First-principles data

GGA-PBE gives SnBa2O4 (Pbam) a polycrystalline transverse sound velocity of 2.370 km/s and a Θ_D (elastic) of 305.5 K.
GGA-PBE gives KCsTe3 (Cmc21) a polycrystalline transverse sound velocity of 1.195 km/s and a Θ_D (elastic) of 112.5 K.
SevenNet-l3i5 (machine-learned potential) gives Zn3MgGe4O12 (C2) a polycrystalline transverse sound velocity of 2.690 km/s and a Θ_D (elastic) of 385.8 K.
PET-OMat-S (machine-learned potential) predicts that Bi2Ta3NbGe4Sb2 (I4mm) has a polycrystalline transverse sound velocity of 2.526 km/s and a Θ_D (elastic) of 307.3 K.
GGA-PBEsol predicts that CuAl3 (Pm-3m) has a polycrystalline transverse sound velocity of 3.124 km/s and a Θ_D (elastic) of 424.9 K.
r2SCAN+rVV10 gives CrAl3Cd2S8 (R-3m) a polycrystalline transverse sound velocity of 3.086 km/s and a Θ_D (elastic) of 384.0 K.
PET-OMat-S (machine-learned potential) predicts that ordered Si2.25Ge0.75N4 (P1) has a polycrystalline transverse sound velocity of 5.680 km/s and a Θ_D (elastic) of 840.3 K.
MACE-MPA-0 (machine-learned potential) gives Cd2HgMgTe4 (I-4) a polycrystalline transverse sound velocity of 1.520 km/s and a Θ_D (elastic) of 153.2 K.